DFT results

When ReMo$_{2}$S$_{5}$Te (Cm) is calculated with rVV10, the mean atomic volume is 19.7 Å³ per atom.
We ran PET-MAD-S 1.6 (machine-learned potential) on ordered In$_{0.6}$Ga$_{0.4}$P$_{0.4}$Sb$_{0.6}$ (C2) (remark: without LO-TO splitting) and found that its top zone-centre optical mode is 328 cm⁻¹.
We ran PET-MAD-S 1.6+D3(BJ) (machine-learned potential) on AcZn$_{2}$PN$_{4}$ (I$\bar{4}$2m) and found that its lowest optical-branch frequency at the BZ center (negative for an imaginary mode) is 145.1 cm⁻¹.
We ran PET-MAD-S 1.6 (machine-learned potential) on GaAl$_{3}$N$_{3}$P (Cm) ((010) plane strained biaxially by +3%) (remark: without LO-TO splitting) and found that its top zone-centre optical mode is 655 cm⁻¹.
We ran SevenNet-l3i5 (machine-learned potential) on GaSnSb (P-3m1) and found that its mean atomic volume is 32.0 Å³ per atom.
We ran PBEsol on CaPb$_{4}$S$_{5}$ (Immm) and found that its heat of formation is -0.89 eV per atom.
We ran vdW-DF3-opt1 on HfSeH$_{2}$ (R$\bar{3}$m) (remark: without LO-TO splitting) and found that its top zone-centre optical mode is 1364 cm⁻¹.
When PtPd3 (R-3m) is calculated with SOGGA, the density of electronic states g(E) within roughly 0.2 eV on either side of the Fermi level is 2.004 states/eV per atom and the ⟨v$_{F}$⟩ is 3.098 10⁵ m/s.